First-principles data

## fluorinated monoclinic HfO2(-111), with 18.3 F per nm², one impact of a neutral 25 eV Ar atom, incident along the normal, on a line that passes 1.14 Å from F 1.0 Å above the top and 1.30 Å from Hf 0.5 Å below the top, slab at 0 K, at the moment of the greatest force on the projectile
r²SCAN results
remark: not checked against measurements; one trajectory, not a mean
potential energy relative to the slab at rest and the projectile at infinity: 5.65 eV

## OH-terminated α-cristobalite SiO₂(101) bearing 4.9 single Si–OH groups per square nanometer, N atom (in C8H21HfN2; bonded to 2 C and Hf; one of 2 alike) of the adsorbed product of the step O-Hf(NEt2)3* → O-HfH(NEt2)2* + EtN=CHMe (earlier: Hf(NEt2)4 binds at O-H and loses NEt2 as HNEt2), surface concentration Γ = 0.61 nm⁻²
r2SCAN ΔSCF on r2SCAN+rVV10 geometries results
remark: its lab check passed, but had no case like this; the product may have lower forms
N 1s binding energy (referenced to the vacuum level of the adsorbate-free surface, calibrated to one measured line): 402.65 eV

## the gas-phase dissociative ionization e⁻ + BClI2 → BI2⁺ + Cl + 2 e⁻
ωB97M-V//ωB97X-D3(BJ) results
remark: not checked against measurements
thermochemical threshold at 0 K: 11.79 eV

## nitrided SiO₂ on the 4H-SiC{0001} faces, Si atom (bonded to 4 O at 1.58 to 1.80 Å; 3.0 Å from the defect's centre; 3.8 Å into the amorphous SiO2 from the interface at the Si face (0001) of 4H-SiC) at an O vacancy (charge +2; 5.4 Å into the amorphous SiO2 from the interface at the Si face (0001) of 4H-SiC) in a stack
HSE06 ΔSCF results
remark: atoms' shifts narrowly missed their lab check; one small model of the interface; atoms move off their sites; the frozen core made Si's shifts 12% too large in test molecules; includes this model's interface dipole
Si 2p binding energy shift with respect to the average in the interior of defect-free 4H-SiC: 4.69 eV

## copper in Fm3̄m, no. 225, substitutional Al-Ru pair (both on Cu sites), 108-site cell, d_pair = 3.55 Å, site-to-site distance 3.57 Å, 4 host neighbors in common
PBEsol on rescaled r2SCAN geometries results
remark: the same calculation in r2SCAN missed its lab check on indium's pairs in Cu and Ag
E_b (positive if bound): 0.026 eV

## reaction cyclo[C(CH2CH3)(Si)CHCHCHCH]* → (EtCp)* + Si* on Ni-terminated δ-Ni2Si(100) (axes b < a < c)
harmonic transition-state theory on RPBE//rev-vdW-DF2 results
log10 of the forward rate coefficient in s⁻¹ at 200 °C: 7.0
log10 of the forward rate coefficient in s⁻¹ at 300 °C: 8.2
log10 of the forward rate coefficient in s⁻¹ at 400 °C: 9.0

## scission of the germanium–oxygen bond in Ge(OH)₂F-OSiH₃ (a molecular model for the oxide of SiGe) by HCl in water, 3 extra explicit H2O, [preassociated etchant] = 1 M, associative mechanism
ωB97M-V/C-PCM//B3LYP-D4 results
remark: this method missed its lab check; the change with temperature is unreliable
log10 of the per-bond transition state theory rate in s⁻¹ at 80 °C with 1 M preformed etchant complex: 7.7

## amorphous In-Ga mixed oxide with a molar In-to-Ga ratio of 3:1, O atom (bonded to 3 In and 1 Ga; 2.36 Å from the defect) at an O vacancy (charge +2; the missing O was bonded to 3 In and 1 Ga; nearest metals Ga at 1.9 Å, In at 2.3 Å, In at 2.5 Å, In at 2.5 Å and In at 3.4 Å)
r²SCAN results
remark: not checked against measurements; a learned potential made the glass; includes a lasting rearrangement of the glass; without the cell's charged background, about 0.2 eV higher per unit of positive charge; with the core hole its sign may differ
initial-state ΔBE(O 1s) vs. the O mean in the defect-free film: 0.02 eV
initial-state O 1s core-level shift (CLS) from the same atom's binding energy in the pristine structure: -0.60 eV

## isolated neutral Mn–In atom pair, energy: CM frame, scattering: classical, potential: repulsive part, state: lowest found
scalar-relativistic LDA results
remark: not checked against measurements
cross section for momentum transfer at an energy of 100 eV: 4.38 Å²
cross section for momentum transfer at an energy of 300 eV: 2.67 Å²
cross section for momentum transfer at an energy of 1000 eV: 1.42 Å²
cross section for momentum transfer at an energy of 3000 eV: 0.759 Å²

## slab model of the orthorhombic Pca21 ZrO₂ (001) surface (free-standing, 6 cation layers), polar axis c, with 2 × (O added as a peroxide) on each face per 27 Å² cell, faces named by its polarization as cut
r2SCAN on r2SCAN+rVV10 geometries results
remark: not checked against measurements; the film left that phase as it relaxed, and what it became depends on the search; rough, as the bare film leaves this phase
E_ads per O bound as peroxide (vs. bare film + O₂, negative if favorable): 0.187 eV

## aqueous-phase Si–N bond cleavage by H2O, aided by ethylenediamine, in the SiN_x model cluster Si(NHSiH₃)₂(OH)-NHSiH₃, 1 M etchant, 3 more waters treated explicitly, associative channel
r2SCAN-D4/SMD//B3LYP-D4 results
remark: this method missed its lab check
G(product complex) − G(separated reactants) at 25 °C: -17.1 kJ mol⁻¹

## deposition reaction MoCl₄ + 2 H₂ → Mo + 4 HCl (solid Mo, all other species gaseous)
ωB97M-V with measured sublimation enthalpies results
remark: this method missed its lab check
ΔH_r at 298 K: -0.59 eV

## asymmetric 33.6° grain boundary (-2 -13 5)/(-3 -3 2) (Σ33) in bcc Ta
LAK + Landauer transport results
remark: the same calculation in r2SCAN missed its lab check; a lower structure may exist; a form of nearly equal energy has another resistance
specific resistance: 1.58 fΩ m²
mean electron reflectivity seen from the (2̄ 1̄3 5) grain: 72.6 %
mean electron reflectivity seen from the (3̄ 3̄ 2) grain: 72.0 %
areal Landauer conductance: 0.4575 ×10¹⁵ S/m²

## clean W(110) surface, reaction HfCl4 → HfCl3* + Cl* at a full inhibitor layer of 1-hexyne (bound by BuCCH → C6H9* + ½ H2; 5.4 per nm²), less one molecule per cell,, 1.48 nm² surface unit cell, gas-phase pressure of 10 Pa
transition-state theory on rev-vdW-DF2//r2SCAN+rVV10 results
remark: not checked against measurements; from a constrained structure, not a true saddle; other bonds change too; the product can fall back, so it assumes a further step that takes 1 s; the top may be a constrained point on the way into the layer; with estimated vibrations
log10 of the site-normalized net reaction rate in s⁻¹ at 150 °C, with competing channels neglected: -14.7
log10 of the site-normalized net reaction rate in s⁻¹ at 250 °C, with competing channels neglected: -13.8
log10 of the site-normalized net reaction rate in s⁻¹ at 350 °C, with competing channels neglected: -13.8

## Cu₂O(100) with 5.6 bridging OH per 100 Å² (model for the native oxide on copper), reaction O-H* + MoCl5 → O-MoCl4* + HCl at a full inhibitor layer of aniline (bound by aniline + OH* → C6H6N* + H2O; 4.2 per nm²), less one molecule per cell,, 1.43 nm² surface unit cell, gas-phase pressure of 10 Pa
transition-state theory on HSE06-D3(BJ)//r2SCAN+rVV10 results
remark: not checked against measurements; an unconfirmed saddle; its electronic state is in doubt; the adsorbed precursor is ionized, so this holds only at about one per cell; with estimated vibrations
Arrhenius activation energy of the reaction from the adsorbed state at 400 °C: 1.17 eV
log10 k_fwd (k_fwd in s⁻¹, adsorbed reactant) at 400 °C: 2.9

## pristine (0001) facet of β-phase Si₃N₄, Si atom (in Cl3Si; bonded to 3 Cl, and to N of the surface) of reacted SiCl4 (split into Cl3Si (on N and Si) and Cl (on Si)), surface concentration Γ = 0.67 nm⁻²
r2SCAN+rVV10 results
remark: the surface is metastable, as it has a lower form; other products may be lower
shortest Si–Cl bond length: 2.00 Å
longest Si–Cl bond length: 2.15 Å
distance from adsorbate Si to the bonded surface N atom: 1.71 Å
height above the topmost non-hydrogen atom of the adsorbate-free surface: 1.4 Å